{"formula": "w-AlN", "case": "B–Li complex (B_Al–Li_Al), charge 0, spin 1, about C1 symmetry, nucleus: N with 3 Al at 1.89 to 1.90 Å and 1 Li at 2.27 Å, 3.46 Å from the atom with the most spin", "xc": "r²SCAN on HSE06 geometries", "remark": "in a test radical the isotropic part was over 25% off the all-electron value", "¹⁴N isotropic hyperfine coupling constant [MHz]": 19.5, "¹⁴N anisotropic hyperfine constant b (A∥ = a + 2b) [MHz]": 15.5}
{"formula": "β-Si3N4", "sg": "P63/m", "case": "Hf–O complex (Hf_Si–O_i), charge -1, spin 1/2, about C1 symmetry, nucleus: N with 2 Si at 1.68 to 1.69 Å and 1 Hf at 2.02 Å, 2.63 Å from the atom with the most spin", "xc": "DD-PBE0 on HSE06 geometries", "remark": "this charge is never the stable one", "¹⁴N isotropic hyperfine coupling constant [MHz]": 0.84, "¹⁴N anisotropic hyperfine constant b (A∥ = a + 2b) [MHz]": 0.64, "¹⁴N NQCC [MHz]": 1.78, "spin-up minus spin-down electron count in the atom's Voronoi cell [electrons]": 0.007}
{"formula": "wurtzite GaN", "sg": "P63mc", "case": "Ge on Ga's site next to interstitial N, charge +1, spin 1/2, about C1 symmetry, nucleus: N with 4 Ga at 1.93 to 1.96 Å, 2.83 Å from the atom with the most spin", "xc": "r²SCAN on HSE06 geometries", "remark": "in a test radical the isotropic part was over 25% off the all-electron value", "¹⁴N isotropic hyperfine coupling constant [MHz]": 10.8, "¹⁴N anisotropic hyperfine constant b (A∥ = a + 2b) [MHz]": 2.33}
{"formula": "h-BN", "sg": "P63/mmc", "case": "B–Mg complex (B_N–Mg_B), at the measured lattice, charge 0, spin 1/2, about C1 symmetry, nucleus: N with 3 B at 1.41 to 1.46 Å, 2.67 Å from the atom with the most spin", "xc": "HSE06 hybrid DFT", "¹⁴N isotropic hyperfine coupling constant [MHz]": 0.89, "¹⁴N anisotropic hyperfine constant b (A∥ = a + 2b) [MHz]": 1.63, "¹⁴N NQCC [MHz]": 0.53, "EFG asymmetry parameter η": 0.71, "spin-up minus spin-down electron count in the atom's Voronoi cell [electrons]": 0.029, "local s-channel spin population (PAW-sphere projection) [electrons]": 0.001}